Formula  Space group  System  Method  Result
cubic Rh7Ir  Fm-3m, No. 225  -  HSE03  calculated bandgap energy 0.00 eV
Lu2RuNi3  R-3m  -2.4% biaxial strain in the (10-10) plane  TM  density of states N(E) averaged over approximately E_F ± 0.2 eV 0.941 states/eV per atom